Ru(0001) (clean surface), reaction Ru(EtCp)2 → C14H17Ru* + H* (by C-H scission; Ru(EtCp)2 = bis(ethylcyclopentadienyl)ruthenium) at a full inhibitor layer of imidazole (bound by imidazole → C3H3N2* + ½ H2; 4.4 per nm²), cell footprint 1.57 nm²
functional: r²SCAN+rVV10
remark: the inhibitors move aside, over an unknown barrier
Bader charge of the reacting C atom at the transition state: -0.27 e
Bader charge of the reacting H atom at the transition state: 0.00 e